Simulation summary

r2SCAN+rVV10 gives orthorhombic BiNbO4 (bismuth niobate) [#36] (-1.5% biaxial strain in the (001) plane) a calculated bandgap of 2.93 eV. When unstrained BiNbO4 (phase not stated) is measured, the band gap is 3.5 eV.

HSE06 predicts that CsKMoBr6 [F-43m] (on the lattice of CsKUBr6) has a calculated bandgap of 0.00 eV.

r²SCAN predicts that rhombohedral In4HgSb4Se [#160] (+1.6% uniaxial strain along [11-20], other dimensions held) has a calculated bandgap of 0.00 eV.

HSE06 predicts that orthorhombic Ti7HfN8O4 [#44] (on the lattice of HfZr7N8O4) has a calculated bandgap of 1.94 eV.